La2YCu2O4Se2 [I4/mmm, no. 139] / r2SCAN / density 6.15 g/cm³ / energy above competing phases 71 meV/atom / cohesive energy 5.79 eV/atom / states at Fermi level 0.39 per eV per atom
kesterite Ag2CdSnSe4, temperature: 300 / r2SCAN / lattice thermal conductivity along c at 300 K by the Boltzmann equation in r2SCAN 0.59 W/(m K)
Fe2Co [C2/m] / r2SCAN / magnetic moment 2.46 μB per atom
Sc3Au3SnGe2 (scandium gold tin germanide) [P3m1, no. 156], (10-11)-oriented surface / r2SCAN (remark: may be polar) / surface energy 1.35 J/m²
Li2Y2MgHfZr3N8 [Cm] / r2SCAN / volume 11.9 Å³ per atom
HfTi2B6 [P6/mmm] / r2SCAN / phonon-limited resistivity at 300 K along the best direction in r2SCAN 5.97 μΩ cm / ratio of the highest to the lowest resistivity by direction in r2SCAN 1.49 / phonon-limited resistivity at 77 K by Ziman's formula in r2SCAN 0.29 μΩ cm / rise of the phonon-limited resistivity with temperature at 300 K 0.538 % per K / Drude lifetime of the electrons at 300 K in r2SCAN 47.6 fs / plasma energy in r2SCAN 3.92 eV
wulfenite (lead molybdenum oxide) / r2SCAN+U / formation energy -1.88 eV per atom; vs observed: formation enthalpy = -249.9 kcal/mol, or -1.806 eV/atom (298 K)
LuTaN2 [P63/mmc] / r2SCAN / shear modulus 195 GPa / Young's modulus 474 GPa
Ge3O3N2 (0 1 0) surface [Cmc21, no. 36] / r2SCAN / surface energy 1.12 J/m²
MgBeGeSiN4 [Pc, no. 7] / r2SCAN / hydrostatic piezoelectric coefficient 1.1 pC/N / largest piezoelectric shear coefficient 5.1 pC/N / largest coupling of a shear thickness vibration 4.3 %
ZrSn2O6 [Pmn21] / r2SCAN / electronic permittivity by r2SCAN 4.30
Si4ON4 [Pmc21, no. 26] / r2SCAN / theoretical band gap 3.61 eV
RaGeAs2 [P21/c, no. 14] / Boltzmann equation in r2SCAN+rVV10 / share of the lattice thermal conductivity that is tunnelling between modes at 300 K by the Boltzmann equation in r2SCAN 5.98 % / ratio of the best direction's lattice thermal conductivity to the worst's at 300 K by the Boltzmann equation in r2SCAN 1.53 / lattice thermal conductivity in its worst direction at 300 K by the Boltzmann equation in r2SCAN 1.14 W/(m K) / mean width of the phonons, as a share of their frequency, at 300 K by the Boltzmann equation in r2SCAN 1.78 % / mean lattice thermal conductivity in r2SCAN with dispersion forces at 300 K 1.51 W/(m K)
selenious anhydride (SeO2) [P41212, no. 92] / r2SCAN / electronic permittivity by r2SCAN 4.78
Ca2FeOsO6 (calcium iron osmium oxide) [P21/c, no. 14] / r2SCAN+U / density 6.11 g/cm³
Ta5As4 [I4/m], (110) surface / r2SCAN+rVV10 / surface energy 1.29 J/m²
CsKrF3 [Cmmm, no. 65] / r2SCAN / volume 22.3 Å³ per atom
GeSeS [P21/c] / vdW-DF-cx / density 4.01 g/cm³ / energy above competing phases 13 meV/atom; vs observed: GeSeS (β): density = 3.6 g/cm³ (after shock compression)
La2NiTiO6 (lanthanum nickel titanium oxide) [P-1, no. 2] / r2SCAN+U (remark: without LO-TO splitting) / highest zone-center phonon 737 cm⁻¹
V4C3 (vanadium carbide) [Cmmm, no. 65] / r2SCAN / density 5.76 g/cm³ / energy above competing phases 62 meV/atom / cohesive energy 6.50 eV/atom / states at Fermi level 0.61 per eV per atom
Li3Cr(PO4)2 [C2/m] / r2SCAN+U / bulk modulus 106 GPa
InSn3As (indium tin arsenide) [Imm2, no. 44] / r2SCAN, with independent particles / film's extinction coefficient k at 365 nm 2.64 / film's refractive index n at 365 nm 3.61
MgMo2B2 [P4/mbm] / r2SCAN / density 6.97 g/cm³ / cohesive energy 5.28 eV/atom / states at Fermi level 0.592 per eV per atom
Sc6IrO12 (scandium iridium oxide) [R-3, no. 148] / r2SCAN (remark: without scattering by spins) / lattice thermal conductivity along a at 300 K by the Boltzmann equation in r2SCAN 5.92 W/(m K) / lattice thermal conductivity along b at 300 K by the Boltzmann equation in r2SCAN 5.92 W/(m K) / lattice thermal conductivity along c at 300 K by the Boltzmann equation in r2SCAN 7.72 W/(m K) / mean lattice thermal conductivity with one isotope of each element at 300 K by the Boltzmann equation in r2SCAN 6.52 W/(m K) / lattice thermal conductivity in its best direction at 300 K by the Boltzmann equation in r2SCAN 7.72 W/(m K)